{"formula": "YWN3", "sg": "Pmc21", "case": "(010) surface, 11.8 Å film", "xc": "r²SCAN+SOC", "remark": "doubtful: it includes the strain energy of another functional's geometry", "surface energy [J m⁻²]": 1.06}
{"formula": "Co5Si", "sg": "P4/mmm", "case": "(110) surface, 7.3 Å film", "xc": "HISS", "remark": "doubtful: it includes the strain energy of another functional's geometry", "surface energy [J m⁻²]": 0.85}
{"formula": "LaIr2B2C", "sg": "I4/mmm", "case": "(100) surface, 7.7 Å film", "xc": "HSE06", "remark": "doubtful: it includes the strain energy of another functional's geometry", "surface energy [J m⁻²]": 2.08}
{"formula": "Ta11Nb", "sg": "Cmmm", "case": "(010) surface plane, 20.9 Å slab", "xc": "SevenNet-l3i5 (machine-learned potential)", "surface energy [J m⁻²]": 1.88}
{"formula": "MgCoAs", "sg": "Pnma", "case": "(010) surface plane, 5.9 Å slab", "xc": "PBEsol", "surface energy [J m⁻²]": 1.27}
{"formula": "MgY3Pd2CuAl2", "sg": "Amm2", "case": "(010) surface plane, 6.2 Å slab", "xc": "r2SCAN", "surface energy [J m⁻²]": 1.47}
{"formula": "Ca2BiF", "sg": "P4/nmm", "case": "(001) surface plane, 8.8 Å slab", "xc": "HSE06", "surface energy [J m⁻²]": 0.45}
{"formula": "MnFe2Ni3", "sg": "P4/nmm", "case": "(100) surface plane, 10.4 Å slab", "xc": "r2SCAN", "surface energy [J m⁻²]": 2.24}
{"formula": "Mo2Pd3", "sg": "I4/mmm", "case": "(001) surface, 9.9 Å film", "xc": "MEAM (force field)", "surface energy [J m⁻²]": 1.46}
{"formula": "Fe6CoPd5", "sg": "Immm", "case": "(001) surface plane, 16.8 Å slab", "xc": "PBEsol", "surface energy [J m⁻²]": 2.06}
{"formula": "Zr3Ir2RhGa3", "sg": "P-62m", "case": "(10-10) surface, 12.4 Å film", "xc": "HISS", "remark": "doubtful: it includes the strain energy of another functional's geometry", "surface energy [J m⁻²]": 2.37}
{"formula": "BeCdHgTe3", "sg": "Cm", "case": "(010) surface plane, 6.5 Å slab", "xc": "HSE06", "surface energy [J m⁻²]": 0.22}
{"formula": "Hf3Si2", "sg": "P4/mbm", "case": "(101) surface plane, 9.6 Å slab", "xc": "r²SCAN+SOC", "remark": "doubtful: it includes the strain energy of another functional's geometry", "surface energy [J m⁻²]": 2.49}
{"formula": "Cu2ZnSiS3Se", "sg": "Cm", "case": "(010) surface plane, 3.7 Å slab", "xc": "HSE06", "surface energy [J m⁻²]": 0.45}
{"formula": "NiAs-type CoS", "sg": "P63/mmc", "case": "(10-10) surface, 8.6 Å film", "xc": "r²SCAN+rVV10", "surface energy [J m⁻²]": 0.98}
{"formula": "Na2CN2", "sg": "C2/m", "case": "(100) surface plane, 7.1 Å slab", "xc": "rev-vdW-DF2", "remark": "doubtful: it includes the strain energy of another functional's geometry", "surface energy [J m⁻²]": 0.73}
{"formula": "Ga8Al3", "sg": "C2/m", "case": "(100) surface plane, 8.5 Å slab", "xc": "HSE06", "remark": "doubtful: it includes the strain energy of another functional's geometry", "surface energy [J m⁻²]": 0.57}
{"formula": "SrNiCu2Ga4", "sg": "R-3m", "case": "(10-10) surface plane, 3.6 Å slab", "xc": "BEEF-vdW", "remark": "doubtful: it includes the strain energy of another functional's geometry", "surface energy [J m⁻²]": 0.95}
{"formula": "WCo8", "sg": "I4/mmm", "case": "(001) surface plane, 5.2 Å slab", "xc": "r2SCAN", "remark": "doubtful: it includes the strain energy of another functional's geometry", "surface energy [J m⁻²]": 2.54}
{"formula": "LaAs2", "sg": "P21/c", "case": "(010) surface, 10.2 Å film", "xc": "PET-MAD-S 1.6+D3(BJ) (machine-learned potential)", "surface energy [J m⁻²]": 0.96}
{"formula": "MgPbSe2", "sg": "R3m", "case": "(11-20) surface plane, 10.0 Å slab", "xc": "PBEsol", "surface energy [J m⁻²]": 0.45}
{"formula": "V2Pt3Zn", "sg": "P4/mmm", "case": "(110) surface plane, 3.8 Å slab", "xc": "PBEsol", "surface energy [J m⁻²]": 2.47}
{"formula": "Rh2NiZn3", "sg": "P-3m1", "case": "(10-10) surface, 10.8 Å film", "xc": "r²SCAN+rVV10", "surface energy [J m⁻²]": 2.44}
{"formula": "LaZnAs2", "sg": "P4/nmm", "case": "(100) surface plane, 6.1 Å slab", "xc": "r2SCAN", "surface energy [J m⁻²]": 0.74}
{"formula": "Zr3NbBi", "sg": "C2/m", "case": "(001) surface plane, 11.0 Å slab", "xc": "HSEsol", "remark": "doubtful: it includes the strain energy of another functional's geometry", "surface energy [J m⁻²]": 1.01}
{"formula": "Fe2CoNi2", "sg": "R-3m", "case": "(10-11) surface plane, 8.5 Å slab", "xc": "PET-OMat-S (machine-learned potential)", "surface energy [J m⁻²]": 2.40}
{"formula": "BaZnGe", "sg": "P63/mmc", "case": "(11-20) surface plane, 6.6 Å slab", "xc": "PET-OMAD-S (machine-learned potential)", "surface energy [J m⁻²]": 0.77}
{"formula": "CaY2Se4", "sg": "Imma", "case": "(110) surface, 11.6 Å film", "xc": "PET-OMAD-S (machine-learned potential)", "surface energy [J m⁻²]": 0.43}
{"formula": "Sr3Au2In7", "sg": "C2/m", "case": "(100) surface, 5.0 Å film", "xc": "HSE06", "remark": "doubtful: it includes the strain energy of another functional's geometry", "surface energy [J m⁻²]": 0.60}
{"formula": "ZrTa4C5", "sg": "I4/mmm", "case": "(110) surface plane, 9.0 Å slab", "xc": "optPBE-vdW", "remark": "doubtful: it includes the strain energy of another functional's geometry", "surface energy [J m⁻²]": 1.62}
{"formula": "Cd2ZnS3", "sg": "P63mc", "case": "(10-10) surface plane, 6.9 Å slab", "xc": "PET-MAD-S 1.6 (machine-learned potential)", "surface energy [J m⁻²]": 0.38}
{"formula": "KGeF2Cl", "sg": "P21/m", "case": "(010) surface plane, 5.9 Å slab", "xc": "r²SCAN+D3(BJ)", "surface energy [J m⁻²]": 0.22}